When V substituting for Ti in TiAl (C2/m) (1 in 18) is calculated with SevenNet-l3i5 (machine-learned potential), the energy of substitution is 0.46 eV.
When Hg_{Al} in trigonal In2Ga3AlAs6 (P3m1, No. 156) (sublattice concentration 1/4) is calculated with PBE, the energy of substitution is 1.71 eV.
When P_{Se} in monoclinic silicon(IV) selenide (SiSe2) (C2/c, No. 15) (sublattice concentration 1/24) is calculated with PET-OMat-S (machine-learned potential) (remark: doubtful: it includes the strain energy of another functional's geometry), the energy of substitution is 1.54 eV.
We ran PET-OMat-S (machine-learned potential) on Cd_{Au} in rhombohedral LuAu3Al7 (R-3c, No. 167) (sublattice concentration 1/12) and found that its energy of substitution is 2.14 eV.